Computed values

Compound  Case  Method  Remark  Activation barrier (from the adsorbed state) [eV]
amorphous HfO2 with 6.7 OH per nm²  reaction Hf(NEtMe)4 → HfC12H32N4(H)* (in which the surface's O-H bond parts, with what it took from the surface in brackets; Hf(NEtMe)4 = tetrakis(ethylmethylamido)hafnium) at a full inhibitor layer of aniline (bound by aniline + OH* → C6H6N* + H2O; 4.2 per nm²), less one molecule per cell,, 1.19 nm² cell  optB88-vdW//r2SCAN+rVV10  not checked against measurements; crowded by its periodic images; one patch of a glass that a learned potential made  0.24